First-principles data

Ti dopant at a symmetric tilt grain boundary in bcc Mo (Σ17, boundary plane (530), rotation axis [001]), 1.15 solute atoms per nm² / RPBE (remark: the same calculation in r2SCAN missed its lab check; the solute's site lies off the boundary plane) / segregation energy from its most stable site in bulk Mo (negative if bound) (most stable site) 0.09 eV